Relaxed structures from a DFT study of these cases:
- tetrakis(dimethylamido)zirconium adsorbed on a full inhibitor layer of butanethiol (bound by BuSH + OH* → C4H9S* + H2O; 3.0 per nm²) on hydroxylated monoclinic ZrO2(-111), with 4.5 bridging OH per nm²
- the reaction O-H* + Zr(NMe2)4 → O-Zr(NMe2)3* + HNMe2 (Zr(NMe2)4 = tetrakis(dimethylamido)zirconium) at a full inhibitor layer of butanethiol (bound by BuSH + OH* → C4H9S* + H2O; 3.0 per nm²) on hydroxylated monoclinic ZrO2(-111), with 4.5 bridging OH per nm²
- the reaction [C4H9S]* + Zr(NMe2)4 → NMe2* + [C4H9S]Zr(NMe2)3 (Zr(NMe2)4 = tetrakis(dimethylamido)zirconium) at a full inhibitor layer of butanethiol (bound by BuSH + OH* → C4H9S* + H2O; 3.0 per nm²) on hydroxylated monoclinic ZrO2(-111), with 4.5 bridging OH per nm²
- tetrakis(dimethylamido)zirconium adsorbed on a full inhibitor layer of butanethiol (bound by BuSH + OH* → C4H9S* + H2O; 3.0 per nm²), less one molecule per cell, on hydroxylated monoclinic ZrO2(-111), with 4.5 bridging OH per nm²
- the reaction O-H* + Zr(NMe2)4 → O-Zr(NMe2)3* + HNMe2 (Zr(NMe2)4 = tetrakis(dimethylamido)zirconium) at a full inhibitor layer of butanethiol (bound by BuSH + OH* → C4H9S* + H2O; 3.0 per nm²), less one molecule per cell, on hydroxylated monoclinic ZrO2(-111), with 4.5 bridging OH per nm²
- the reaction Zr(NMe2)4 → Zr(NMe2)3* + NMe2* (Zr(NMe2)4 = tetrakis(dimethylamido)zirconium) at a full inhibitor layer of butanethiol (bound by BuSH + OH* → C4H9S* + H2O; 3.0 per nm²), less one molecule per cell, on hydroxylated monoclinic ZrO2(-111), with 4.5 bridging OH per nm²
- the reaction Zr(NMe2)4 → Zr(NMe2)4* (between the inhibitors; Zr(NMe2)4 = tetrakis(dimethylamido)zirconium) at a full inhibitor layer of butanethiol (bound by BuSH + OH* → C4H9S* + H2O; 3.0 per nm²), less one molecule per cell, on hydroxylated monoclinic ZrO2(-111), with 4.5 bridging OH per nm²
- the reaction [C4H9S]* + Zr(NMe2)4 → NMe2* + [C4H9S]Zr(NMe2)3 (Zr(NMe2)4 = tetrakis(dimethylamido)zirconium) at a full inhibitor layer of butanethiol (bound by BuSH + OH* → C4H9S* + H2O; 3.0 per nm²), less one molecule per cell, on hydroxylated monoclinic ZrO2(-111), with 4.5 bridging OH per nm²

They can include metastable forms and reference structures, such as a clean host or a free molecule. Learned potentials proposed many of the starting structures, and made any amorphous part.

A slab (C20H60N4O75S3Zr37), relaxed in r2SCAN+rVV10 with the first 45 atoms held:
199
Lattice="11.9703 0 0 -4.9808 11.1149 0 0 0 30" pbc="T T F"
H 0.136 2.003 6.001
H 6.455 5.707 6.001
H 0.808 9.414 6
H 7.439 2.711 6.131
H 1.79 6.416 6.131
H -3.862 10.115 6.135
O -0.314 2.757 6.399
O 6.005 6.461 6.4
O 0.357 10.167 6.4
O 7.946 3.331 6.665
O 2.297 7.037 6.664
O -3.355 10.739 6.665
O 10.665 0.424 7.316
O 5.014 4.129 7.315
O -0.636 7.834 7.316
O 4.149 0.677 7.63
O 8.146 0.699 7.563
Zr 9.684 2.355 7.648
O -1.501 4.382 7.631
O 2.496 4.404 7.561
Zr 4.033 6.059 7.648
O -3.155 8.109 7.562
O 4.819 8.087 7.63
Zr -1.617 9.764 7.648
Zr 3.741 2.632 8.046
Zr -1.91 6.337 8.046
Zr 4.411 10.042 8.046
Zr 6.226 0.108 8.101
Zr 0.575 3.813 8.1
Zr 6.894 7.518 8.101
O 1.751 2.014 8.175
O 8.07 5.719 8.178
O 2.42 9.424 8.178
Zr 0.501 0.4 8.405
Zr 6.821 4.106 8.405
Zr 1.17 7.811 8.405
O 5.89 2.14 8.743
O 0.24 5.845 8.743
O 6.559 9.55 8.743
O -0.659 2.231 9.026
O 5.661 5.936 9.027
O 0.01 9.641 9.027
O 8.57 3.07 9.241
O 2.919 6.775 9.241
O -2.731 10.48 9.241
O 3.797 3.029 9.988
O -1.853 6.718 9.982
O 4.471 10.41 9.991
O 6.678 0.19 10.316
O 1.034 3.893 10.326
O 7.352 7.604 10.32
O 0.25 0.315 10.541
O 6.563 4.023 10.545
O 0.92 7.725 10.545
Zr 5.528 2.05 10.891
Zr -0.098 5.741 10.865
Zr 6.232 9.44 10.852
O 4.232 0.466 11.009
Zr -0.261 2.334 11.133
O -1.403 4.166 11.058
O 4.924 7.88 11.058
Zr 8.618 3.53 11.242
Zr 6.054 6.044 11.174
Zr 0.399 9.745 11.152
Zr 2.978 7.257 11.269
Zr -2.676 10.962 11.255
O 9.736 1.723 11.38
O 4.11 5.446 11.437
O -1.56 9.153 11.415
Zr 8.423 0.165 11.566
Zr 2.825 3.848 11.61
Zr -2.848 7.567 11.59
O 1.793 1.873 11.897
O 8.127 5.56 11.859
O 2.477 9.282 11.872
O 7.291 1.988 12.094
O 1.684 5.694 12.089
O -4.005 9.4 12.107
O -1.119 6.635 12.423
O 4.529 2.9 12.484
O 5.24 10.348 12.463
O 0.475 10.295 13.142
O -0.263 2.689 13.158
O 6.115 6.491 13.213
O 8.927 3.582 13.433
O -2.377 11.048 13.432
O 3.33 7.367 13.485
O 8.105 0.068 13.673
O 2.479 3.786 13.737
O -3.219 7.438 13.706
Zr 1.512 1.756 14.024
Zr 7.867 5.429 13.961
Zr 2.184 9.211 14
O 0.925 7.616 14.074
Zr 7.662 2.054 14.312
O 6.509 3.916 14.256
O 0.104 5.068 14.342
Zr 2.004 5.792 14.261
Zr -3.553 9.46 14.303
O 0.254 0.177 14.436
Zr -1.067 6.974 14.441
Zr 5.233 10.716 14.408
Zr 4.516 3.352 14.592
O 5.759 1.48 14.709
Zr -1.295 3.564 14.665
O -1.475 8.968 14.748
Zr -0.641 11.01 14.717
Zr 5.041 7.326 14.799
O 6.483 8.889 14.785
O 9.719 1.562 14.992
O -2.319 5.4 15.026
O 3.273 1.725 15.074
O 3.997 5.442 15.087
O 3.976 9.188 15.115
O 0.373 2.677 15.719
O 1.036 9.999 15.705
O 6.885 6.196 15.759
H 7.425 6.869 16.196
H 0.739 9.283 16.28
H 0.165 1.989 16.361
S 7.936 3.273 16.706
H 2.555 3.475 16.716
S 0.351 6.307 16.718
S -2.614 10.205 16.677
N 4.706 3.386 16.904
H 5.897 1.659 17.141
H 9.114 5.686 17.119
N 4.989 7.275 17.18
H 0.325 0.194 17.265
H 4.158 1.376 17.312
H 2.915 6.806 17.279
H 3.3 8.534 17.307
H 8.948 1.239 17.414
C 3.372 3.821 17.365
H 3.285 4.911 17.396
H 6.849 8.325 17.432
H 5.399 9.344 17.407
H 1.731 1.27 17.475
C 4.973 2.084 17.522
C 1.351 0.258 17.649
Zr 5.952 5.201 17.652
C 3.629 7.544 17.651
C 5.803 8.373 17.736
H -0.537 8.266 17.792
H 1.232 8.322 17.763
C 0.373 7.672 17.943
C 8.521 2.084 17.962
H -2.726 7.247 17.968
C 8.981 6.178 18.078
H 10.44 2.959 18.349
H 3.17 3.448 18.374
H 7.644 1.718 18.5
H 5.04 2.17 18.615
N 7.635 6.029 18.594
H 3.577 7.554 18.748
H -2.242 5.748 18.762
H 5.773 8.364 18.833
C 9.55 2.663 18.918
C -3.617 11.057 19.14
H -3.92 10.014 19.29
H 1.072 10.001 19.32
H -1.502 10.713 19.309
H 9.16 3.584 19.367
C 0.425 7.188 19.386
N 5.135 4.84 19.514
H -0.326 6.406 19.526
H 0.604 0.562 19.63
H 10.229 0.721 19.561
H 3.243 5.73 19.649
H 1.396 6.72 19.575
H 2.988 1.239 19.674
H 6.875 3.658 19.726
C 2.707 0.189 19.813
C 7.607 6.621 19.918
H 7.948 7.669 19.878
C 9.931 1.672 20.019
H -0.838 8.693 20.248
C 5.994 3.971 20.299
C 3.971 5.218 20.274
H 6.604 6.61 20.345
C 1.169 9.475 20.273
C 0.181 8.317 20.387
H 2.201 9.121 20.35
H 10.815 2.05 20.543
H 7.928 0.999 20.562
H 5.462 3.06 20.611
H 8.291 6.101 20.61
H 3.471 4.335 20.702
C 8.817 1.425 21.031
H 4.226 5.879 21.12
H 1.01 10.208 21.067
H 6.363 4.467 21.21
C -2.309 10.971 21.298
H 0.22 7.906 21.401
H 8.522 2.359 21.516
H -2.587 9.926 21.459
H 3.642 0.018 21.771
H 1.938 0.475 21.821
H 9.138 0.731 21.809

A slab (C20H60N4O75S3Zr37), relaxed in r2SCAN+rVV10 with the first 45 atoms held:
199
Lattice="11.9703 0 0 -4.9808 11.1149 0 0 0 30" pbc="T T F"
H 0.136 2.003 6.001
H 6.455 5.707 6.001
H 0.808 9.414 6
H 7.439 2.711 6.131
H 1.79 6.416 6.131
H -3.862 10.115 6.135
O -0.314 2.757 6.399
O 6.005 6.461 6.4
O 0.357 10.167 6.4
O 7.946 3.331 6.665
O 2.297 7.037 6.664
O -3.355 10.739 6.665
O 10.665 0.424 7.316
O 5.014 4.129 7.315
O -0.636 7.834 7.316
O 4.149 0.677 7.63
O 8.146 0.699 7.563
Zr 9.684 2.355 7.648
O -1.501 4.382 7.631
O 2.496 4.404 7.561
Zr 4.033 6.059 7.648
O -3.155 8.109 7.562
O 4.819 8.087 7.63
Zr -1.617 9.764 7.648
Zr 3.741 2.632 8.046
Zr -1.91 6.337 8.046
Zr 4.411 10.042 8.046
Zr 6.226 0.108 8.101
Zr 0.575 3.813 8.1
Zr 6.894 7.518 8.101
O 1.751 2.014 8.175
O 8.07 5.719 8.178
O 2.42 9.424 8.178
Zr 0.501 0.4 8.405
Zr 6.821 4.106 8.405
Zr 1.17 7.811 8.405
O 5.89 2.14 8.743
O 0.24 5.845 8.743
O 6.559 9.55 8.743
O -0.659 2.231 9.026
O 5.661 5.936 9.027
O 0.01 9.641 9.027
O 8.57 3.07 9.241
O 2.919 6.775 9.241
O -2.731 10.48 9.241
O 3.796 3.027 9.99
O -1.854 6.715 9.982
O 4.47 10.408 9.992
O 6.678 0.19 10.317
O 1.033 3.891 10.325
O 7.352 7.602 10.32
O 0.251 0.314 10.54
O 6.564 4.023 10.545
O 0.92 7.724 10.545
Zr 5.526 2.052 10.896
Zr -0.096 5.739 10.864
Zr 6.23 9.44 10.852
O 4.232 0.466 11.011
Zr -0.26 2.333 11.13
O -1.402 4.165 11.062
O 4.925 7.88 11.063
Zr 8.618 3.53 11.243
Zr 6.054 6.042 11.177
Zr 0.398 9.746 11.152
Zr 2.978 7.256 11.268
Zr -2.676 10.962 11.254
O 9.734 1.723 11.376
O 4.109 5.446 11.431
O -1.561 9.152 11.411
Zr 8.422 0.165 11.567
Zr 2.828 3.846 11.614
Zr -2.85 7.565 11.59
O 1.794 1.873 11.896
O 8.127 5.557 11.865
O 2.476 9.281 11.873
O 7.29 1.989 12.1
O 1.687 5.692 12.086
O -4.005 9.4 12.107
O -1.119 6.64 12.418
O 4.531 2.902 12.49
O 5.242 10.352 12.463
O 0.476 10.294 13.143
O -0.265 2.675 13.156
O 6.115 6.482 13.215
O 8.921 3.578 13.432
O -2.378 11.049 13.43
O 3.326 7.362 13.484
O 8.105 0.069 13.674
O 2.476 3.781 13.741
O -3.225 7.433 13.707
Zr 1.512 1.752 14.025
Zr 7.865 5.423 13.972
Zr 2.18 9.209 14
O 0.926 7.612 14.082
Zr 7.662 2.051 14.319
O 6.504 3.914 14.291
O 0.101 5.062 14.314
Zr 2.004 5.787 14.263
Zr -3.554 9.459 14.296
O 0.253 0.174 14.442
Zr -1.068 6.974 14.432
Zr 5.232 10.717 14.409
Zr 4.51 3.351 14.614
O 5.756 1.476 14.716
Zr -1.29 3.564 14.653
O -1.474 8.968 14.726
Zr -0.64 11.009 14.721
Zr 5.036 7.326 14.795
O 6.48 8.888 14.78
O 9.71 1.568 15
O -2.312 5.399 15.016
O 3.269 1.722 15.073
O 3.994 5.436 15.088
O 3.976 9.19 15.104
O 0.367 2.667 15.722
O 1.031 9.983 15.711
O 6.878 6.223 15.765
H 7.405 6.93 16.163
H 0.731 9.267 16.286
H 0.162 1.984 16.37
S 7.885 3.296 16.698
S 0.343 6.252 16.694
S -2.59 10.183 16.663
H 2.529 3.253 16.867
N 4.677 3.378 16.95
H 9.091 5.809 17.06
H 4.168 1.334 17.23
H 5.911 1.676 17.217
H 2.915 6.741 17.245
N 4.969 7.279 17.162
H 3.237 8.484 17.208
H 0.341 0.097 17.342
H 3.152 4.836 17.301
H 9.312 1.552 17.403
C 3.33 3.767 17.417
H 6.802 8.367 17.433
H 5.331 9.354 17.425
C 4.942 2.056 17.529
H 1.722 1.194 17.6
Zr 5.994 5.224 17.649
C 3.594 7.52 17.594
C 1.371 0.162 17.713
C 5.755 8.386 17.738
H -2.919 7.455 17.752
H 1.207 8.231 17.822
C 8.84 2.373 17.949
H -1.473 3.751 17.904
H -0.555 8.121 17.905
C 8.938 6.377 17.973
C 0.374 7.546 17.992
H 3.208 3.529 18.481
H 4.909 2.09 18.624
C 9.894 3.214 18.648
H -2.2 6.122 18.644
N 7.654 6.096 18.587
H 8.142 1.932 18.668
H 3.517 7.576 18.686
H 5.726 8.356 18.835
H 11.189 1.532 18.895
H -3.769 9.781 19.245
C -3.546 10.851 19.176
H 6.643 3.532 19.322
H 0.608 3.595 19.252
H 9.411 3.989 19.252
H -1.412 10.604 19.306
C 0.482 6.955 19.391
C 10.818 2.361 19.508
N 5.134 5.017 19.496
H -0.267 6.166 19.495
H 1.455 6.463 19.502
H 1.248 9.716 19.559
H 0.647 0.254 19.733
H 3.001 1.091 19.734
C 2.775 0.024 19.84
C 7.686 6.63 19.934
H 7.961 7.697 19.921
C 0.026 3.15 20.064
C 5.949 3.959 20.067
H 3.59 6.312 20.054
H 10.248 1.9 20.324
H 5.337 3.124 20.433
H 6.719 6.544 20.426
H -0.728 8.418 20.388
C 4.2 5.514 20.468
C 0.279 7.997 20.489
C 1.305 9.126 20.476
H 8.449 6.128 20.554
H 2.323 8.732 20.554
H 0.692 2.518 20.656
H -0.317 3.966 20.706
H 3.52 4.719 20.812
H 6.575 4.321 20.897
H 1.151 9.809 21.314
C -2.204 10.755 21.313
H 4.708 5.905 21.365
H -2.443 9.697 21.444
H 0.304 7.495 21.462
H -1.233 10.936 21.776
H 2.029 0.215 21.867

A slab (C12H36O75S3Zr36), relaxed in r2SCAN+rVV10 with the first 45 atoms held:
162
Lattice="11.9703 0 0 -4.9808 11.1149 0 0 0 27.5" pbc="T T F"
H 0.136 2.003 6.001
H 6.455 5.707 6.001
H 0.808 9.414 6
H 7.439 2.711 6.131
H 1.79 6.416 6.131
H -3.862 10.115 6.135
O -0.314 2.757 6.399
O 6.005 6.461 6.4
O 0.357 10.167 6.4
O 7.946 3.331 6.665
O 2.297 7.037 6.664
O -3.355 10.739 6.665
O 10.665 0.424 7.316
O 5.014 4.129 7.315
O -0.636 7.834 7.316
O 4.149 0.677 7.63
O 8.146 0.699 7.563
Zr 9.684 2.355 7.648
O -1.501 4.382 7.631
O 2.496 4.404 7.561
Zr 4.033 6.059 7.648
O -3.155 8.109 7.562
O 4.819 8.087 7.63
Zr -1.617 9.764 7.647
Zr 3.741 2.632 8.046
Zr -1.91 6.337 8.046
Zr 4.411 10.042 8.046
Zr 6.226 0.108 8.101
Zr 0.575 3.813 8.1
Zr 6.894 7.518 8.101
O 1.751 2.014 8.175
O 8.07 5.719 8.178
O 2.42 9.424 8.178
Zr 0.501 0.4 8.405
Zr 6.821 4.106 8.405
Zr 1.17 7.811 8.405
O 5.89 2.14 8.743
O 0.24 5.845 8.743
O 6.559 9.55 8.743
O -0.659 2.231 9.026
O 5.661 5.936 9.027
O 0.01 9.641 9.027
O 8.57 3.07 9.241
O 2.919 6.775 9.241
O -2.731 10.48 9.241
O 3.804 3.027 9.978
O -1.853 6.734 9.976
O 4.47 10.43 9.996
O 6.683 0.182 10.321
O 1.027 3.893 10.299
O 7.351 7.607 10.313
O 0.247 0.316 10.539
O 6.56 4.017 10.539
O 0.919 7.733 10.548
Zr -0.096 5.738 10.838
Zr 5.558 2.027 10.853
Zr 6.223 9.448 10.854
O 4.246 0.463 11.028
O -1.411 4.164 11.006
O 4.916 7.883 11.016
Zr -0.28 2.33 11.132
Zr 6.049 6.034 11.146
Zr 0.408 9.741 11.2
Zr 8.615 3.548 11.264
Zr 2.967 7.284 11.277
Zr -2.672 10.964 11.261
O 9.747 1.729 11.44
O -1.556 9.141 11.444
O 4.109 5.448 11.455
Zr 8.417 0.146 11.604
Zr 2.778 3.872 11.555
Zr -2.884 7.568 11.576
O 1.785 1.878 11.879
O 8.102 5.565 11.888
O 2.483 9.287 11.919
O 7.299 1.984 12.09
O 1.662 5.696 12.065
O -4 9.42 12.113
O 4.512 2.904 12.426
O -1.165 6.558 12.404
O 5.244 10.343 12.468
O -0.193 2.853 13.147
O 6.148 6.619 13.152
O 0.497 10.283 13.186
O 8.971 3.629 13.447
O -2.348 11.096 13.445
O 3.36 7.366 13.453
O 8.13 0.077 13.724
O 2.468 3.801 13.669
O -3.207 7.462 13.678
Zr 1.548 1.802 14.027
O 0.881 7.595 13.952
O 6.525 3.93 14.111
Zr 7.884 5.475 14.058
Zr 2.18 9.174 14.139
Zr 7.713 2.086 14.331
Zr 2.093 5.805 14.275
Zr -1.064 7.011 14.332
Zr -3.529 9.496 14.318
O 0.273 0.225 14.404
Zr 4.562 3.347 14.367
Zr 5.255 10.736 14.413
O 5.756 1.548 14.68
Zr -1.25 3.615 14.671
O 0.174 5.199 14.687
Zr 5.101 7.315 14.678
O -1.482 8.971 14.74
O 6.515 8.936 14.77
Zr -0.619 11.063 14.753
O 9.763 1.63 15.003
O 4.094 5.353 14.964
O 3.308 1.83 15.099
O -2.276 5.467 15.067
O 4.067 9.187 15.116
O 0.379 2.645 15.722
O 6.753 6.324 15.697
O 1.061 10.131 15.735
H 0.065 1.887 16.227
H 6.74 5.653 16.397
H 0.947 9.455 16.42
S 1.931 7.295 16.492
S 7.713 3.353 16.632
S -2.397 10.352 16.682
H -1.429 4.123 17.091
H 4.674 6.232 17.076
H 1.775 1.473 17.152
H 9.401 1.852 17.435
H 4.721 1.123 17.605
H 6.532 7.984 17.635
H 3.63 8.528 17.581
C 1.964 0.583 17.752
H 3.815 2.611 17.795
C 8.986 2.787 17.817
C 3.157 7.574 17.822
C 10.094 3.803 18.045
H 0.847 4.395 17.989
C 4.199 6.488 18.029
H 1.023 0.238 18.187
C 4.17 1.726 18.337
H 3.702 5.563 18.337
H 9.675 4.73 18.451
H -0.415 2.312 18.558
C 6.097 8.105 18.631
H 5.488 9.013 18.625
H 2.58 7.714 18.739
C 2.962 0.949 18.848
H 8.482 2.567 18.761
C -0.753 3.285 18.935
H 5.955 2.723 19.043
C 0.429 4.245 18.988
C 5.282 6.878 19.037
H 5.954 6.022 19.161
H 6.922 8.276 19.326
H 3.292 0.044 19.369
C 5.119 2.149 19.448
H 0.124 5.224 19.366
H 2.437 1.564 19.59
H 1.222 3.866 19.635
H -1.145 3.101 19.941
H 5.528 1.279 19.969
H 4.822 7.048 20.017
H 4.607 2.767 20.191

A slab (C12H36O75S3Zr36), relaxed in r2SCAN+rVV10 with the first 45 atoms held:
162
Lattice="11.9703 0 0 -4.9808 11.1149 0 0 0 27.5" pbc="T T F"
H 0.136 2.003 6.001
H 6.455 5.707 6.001
H 0.808 9.414 6
H 7.439 2.711 6.131
H 1.79 6.416 6.131
H -3.862 10.115 6.135
O -0.314 2.757 6.399
O 6.005 6.461 6.4
O 0.357 10.167 6.4
O 7.946 3.331 6.665
O 2.297 7.037 6.664
O -3.355 10.739 6.665
O 10.665 0.424 7.316
O 5.014 4.129 7.315
O -0.636 7.834 7.316
O 4.149 0.677 7.63
O 8.146 0.699 7.563
Zr 9.684 2.355 7.648
O -1.501 4.382 7.631
O 2.496 4.404 7.561
Zr 4.033 6.059 7.648
O -3.155 8.109 7.562
O 4.819 8.087 7.63
Zr -1.617 9.764 7.647
Zr 3.741 2.632 8.046
Zr -1.91 6.337 8.046
Zr 4.411 10.042 8.046
Zr 6.226 0.108 8.101
Zr 0.575 3.813 8.1
Zr 6.894 7.518 8.101
O 1.751 2.014 8.175
O 8.07 5.719 8.178
O 2.42 9.424 8.178
Zr 0.501 0.4 8.405
Zr 6.821 4.106 8.405
Zr 1.17 7.811 8.405
O 5.89 2.14 8.743
O 0.24 5.845 8.743
O 6.559 9.55 8.743
O -0.659 2.231 9.026
O 5.661 5.936 9.027
O 0.01 9.641 9.027
O 8.57 3.07 9.241
O 2.919 6.775 9.241
O -2.731 10.48 9.241
O 3.8 3.013 9.994
O -1.858 6.723 9.977
O 4.468 10.418 9.99
O 6.682 0.193 10.324
O 1.03 3.882 10.307
O 7.349 7.601 10.308
O 0.249 0.32 10.545
O 6.563 4.016 10.539
O 0.909 7.727 10.543
Zr -0.089 5.73 10.841
Zr 6.226 9.438 10.842
Zr 5.552 2.037 10.862
O 4.247 0.471 11.036
O -1.404 4.164 11.033
O 4.915 7.873 11.034
Zr 6.044 6.032 11.14
Zr -0.272 2.334 11.173
Zr 0.397 9.744 11.175
Zr 8.625 3.547 11.261
Zr 2.961 7.251 11.271
Zr -2.678 10.973 11.264
O 9.74 1.725 11.419
O 4.101 5.435 11.428
O -1.559 9.147 11.429
Zr 8.424 0.151 11.587
Zr 2.778 3.864 11.589
Zr -2.876 7.569 11.568
O 1.798 1.876 11.9
O 8.1 5.565 11.883
O 2.462 9.267 11.89
O 7.304 1.997 12.107
O 1.649 5.684 12.058
O -3.999 9.414 12.095
O -1.14 6.596 12.408
O 5.233 10.312 12.445
O 4.564 2.933 12.472
O -0.202 2.803 13.186
O 6.115 6.54 13.161
O 0.475 10.259 13.184
O 8.963 3.653 13.448
O -2.334 11.09 13.45
O 3.311 7.334 13.454
O 8.096 0.028 13.678
O 2.479 3.78 13.702
O -3.218 7.455 13.67
Zr 7.86 5.473 14.037
Zr 1.523 1.793 14.06
Zr 2.196 9.166 14.051
O 0.899 7.579 14.161
Zr 7.744 2.052 14.308
O 6.581 3.905 14.343
Zr 2.057 5.768 14.35
Zr -1.083 6.985 14.349
Zr -3.532 9.482 14.296
O 0.28 0.178 14.383
Zr 4.579 3.325 14.434
Zr 5.26 10.675 14.387
O 0.096 5.178 14.646
O 5.799 1.507 14.725
Zr 5.061 7.277 14.69
O -1.475 8.97 14.727
O 9.814 1.529 14.755
Zr -1.314 3.596 14.765
O 6.507 8.896 14.785
Zr -0.617 11.02 14.752
O 4.143 5.349 14.95
O 3.331 1.787 15.128
O -2.356 5.491 15.134
O 4.015 9.133 15.109
O 0.406 2.676 15.732
O 6.74 6.359 15.739
O 1.098 10.033 15.694
H 7.257 7.019 16.215
H 0.257 2.084 16.476
H 0.142 7.717 16.58
H 1.235 9.756 16.605
S 8.769 2.845 16.673
S -2.555 10.225 16.661
H 5.774 2.613 16.842
S 2.21 6.46 16.803
H 5.28 4.304 17.106
H 7.705 4.964 17.154
H -0.114 6.049 17.161
H 0.416 0.265 17.268
C 0.506 6.942 17.274
H 1.863 1.276 17.521
C 5.518 3.355 17.608
C 1.441 0.279 17.66
H 3.434 2.763 17.749
C 7.971 4.093 17.748
H 0.297 9.575 18.274
C 4.308 2.868 18.395
H 1.953 8.942 18.432
C 6.746 3.57 18.488
H 8.741 4.392 18.464
C 0.398 7.483 18.696
H 4.508 1.895 18.854
H -3.739 8.895 18.877
C 0.94 8.898 18.853
H 6.995 2.634 19.002
H -0.658 7.476 18.991
H 6.696 9.733 19.011
C -3.557 11.017 19.136
H 4.049 3.57 19.19
H 6.489 4.296 19.27
H 0.923 6.804 19.376
C -4.256 9.693 19.419
H -2.527 10.978 19.508
H 0.921 0.704 19.69
C 0.968 9.37 20.299
H 1.314 10.402 20.376
H -0.029 9.318 20.744
H 1.633 8.747 20.901
C 7.663 9.363 20.904
H 7.176 8.404 21.085
H -3.301 9.311 21.326
H 7.112 10.127 21.458
